{"formula": "clean Rh(111)", "case": "surface Rh atom (bonded to 9 Rh, and to Cl of the adsorbate; level with the adsorbate-free surface's top heavy atom; one of 5 alike) beside reacted GaCl3 (split into ClGa (on Rh) and 2 × Cl (on Rh)), coverage 1.01 per nm²", "xc": "r²SCAN ΔSCF on r²SCAN+rVV10 geometries", "remark": "its lab check passed, but had no case like this; other products may be lower", "Rh 3d5/2 binding energy (referenced to the Fermi level, calibrated to one measured line) [eV]": 306.93, "Rh 3d5/2 binding energy shift relative to the substrate peak [eV]": -0.29, "Rh 3d5/2 core-level shift excluding final-state screening, relative to the same line of the substrate [eV]": -0.36, "final-state component of the Rh 3d5/2 CLS (referenced to the substrate line) [eV]": 0.07}